- amorphous phase of InGaZnO4 (3 K/ps quench), O atom (bonded to 2 In, 1 Ga and 1 Zn; 3.62 Å from the defect) at an O vacancy (charge +2; the missing O was bonded to 2 In, 1 Ga and 1 Zn; nearest metals Zn at 2.3 Å, Ga at 2.3 Å, In at 2.4 Å, In at 2.4 Å and Zn at 3.7 Å): r²SCAN (remark: such values missed their lab check; a learned potential made the glass; the sign means little, as η is near 1) NQCC C_Q for ¹⁷O 1.50 MHz, EFG tensor asymmetry 0.91
- monoclinic HfO2(001) after fluorination, with 7.6 F atoms/nm² in bridge sites, C atom (bonded to O and Mo; one of 6 alike) of intact adsorbed Mo(CO)6, coverage = 0.95/nm2: PBEsol ΔSCF on r2SCAN+rVV10 geometries (remark: not checked against measurements; one of several forms of this termination; the surface is metastable, as it has a lower form) core-level C 1s binding-energy shift relative to C bonded to O and Mo in gaseous hexacarbonylmolybdenum 0.10 eV
- Si-Si bond cleavage in Si(OH)3-Si(SiH3)3 (a cluster model of silicon) by F⁻ in aqueous solution, associative pathway, 3 additional explicit waters, etchant concentration 1 mol/L: r2SCAN-D4/SMD//B3LYP-D4 (remark: this method missed its lab check; the vibrations don't confirm a saddle) Gibbs free energy of TS2 (Si–Si bond cleavage) relative to the separated reactants at 25 °C 23.7 kJ mol⁻¹
- Al diffusion along the coincidence interface of Cu(111) with N-terminated wurtzite AlN(000-1), 13:9 coincidence cell, rotation angle 13.9°, AlN strained by -2.2% and -2.2%: r²SCAN (remark: this method missed its lab check; an idealized interface; the cell's two interfaces act on each other across the thin layer) ΔE_sub of Al relative to the most stable Al state there 0.00 eV, relative energy of the substitutional Al–vacancy pair on Cu sites, referenced to the most stable Al state there 0.24 eV, relative energy of the Al interstitial or interstitialcy, referenced to the most stable Al state there 0.26 eV
- the gas-phase dissociative ionization e⁻ + ZrF2(NMe2)2 → ZrF2(NMe2) + NMe2⁺ (rearranged) + 2 e⁻: r2SCAN-D4//ωB97X-D3(BJ) (remark: not checked against measurements) thermochemical threshold at 0 K 9.51 eV
- a free-standing (001) film of 6 cation layers cut from polar orthorhombic (Pca21) Hf0.5Zr0.5O2, polar axis c, Hf and Zr in alternate planes, 1×2 cell, with 2 × (OH⁻ added on the positive face and H⁺ added on the negative face), doped with 2 Dy for Hf and 1 O vacancy per 53 Å² cell, dopants in the middle layers: PBEsol on r2SCAN+rVV10 geometries (remark: not checked against measurements; includes the doped film's leaving its phase; includes a move of the O vacancy to the surface) incorporation energy per Dy dopant from C-type Dy2O3, with monoclinic HfO2 as by-product -0.399 eV per Dy
- Ta diffusion along the coincidence interface of Cu(111) with Si-terminated 3C-SiC(111), 13:9 coincidence cell, rotation angle 13.9°, SiC strained by -1.4% and -1.4%: RPBE (remark: the same calculation in r2SCAN missed its lab check; an idealized interface) activation enthalpy of diffusion in the [-101] direction, including any defect formation enthalpy 2.78 eV, activation enthalpy of diffusion in the [1-21] direction, including any defect formation enthalpy 2.78 eV, activation energy difference relative to bulk diffusion, along the easiest direction 1.02 eV, Q_gb − Q_v + E_seg (minimum over directions, E_seg < 0 for segregation) 0.03 eV
- AlP (space group F-43m) doped with 7.6×10²⁰ cm⁻³ Ge occupying 3.12% of the Al sublattice, neutral dopants in a periodic supercell, undoped r2SCAN lattice parameters: r²SCAN (remark: not checked against measurements) average linear lattice strain if the cell were allowed to relax -0.022 %, linear lattice dilation per unit dopant density -0.29 Å^3, computed strain-induced band-gap shift (dopant lattice strain only) -0.001 eV
- alpha-cristobalite SiO2 (101) surface, single silanol coverage 4.9 /nm², reaction O-Mn(EtCp)* + HCOOH → O-Mn(O2CH)* + EtCpH (co-reactant's ligand exchange; following O-H* + Mn(EtCp)2 → O-Mn(EtCp)* + EtCpH; the grafted Mn is bonded to one O and one OH of the surface), periodic surface cell, 1.63 nm²: r2SCAN+rVV10 d(Mn-O) of the new bond, product 2.00 Å
- initially bare amorphous Al2O3, after replacing 9.9 O per nm² by S, 1.11 nm² cell: rev-vdW-DF2//r2SCAN+rVV10 (remark: a rebuilt layer, which a real surface needn't reach; one patch of a glass that a learned potential made; the slab may be too thin) ΔE_vac vs. the unmodified surface (referenced to the potential deep in the slab) 1.73 eV
- displacement of H2O from [Co(H2O)6]³⁺ by C3H4N2 to form [Co(C3H4N2)(H2O)5]³⁺ in aqueous solution, ligand, in any protonation state: imidazole: r2SCAN-D4/SMD//B3LYP-D4 with 12 explicit outer waters (remark: the same calculation in ωB97M-V/SMD missed its lab check; the method's mean absolute error on like measurements is 2.9 log units; a species may have a lower form) binding constant expressed as log10 K at 25 °C 11.0
- Si(111), with one H on each top Si atom, then modified (H replaced by I: 7.8 per nm²), recoil ejection of I from the surface, kick along the outward normal to the I atom, which has 1 I-Si bond to the surface and is outermost, 1.15 nm² cell at 0 K: r²SCAN I–Si bond length to the surface before the recoil 2.45 Å, pre-recoil Bader charge Q_B of the I that receives the kick -0.49 e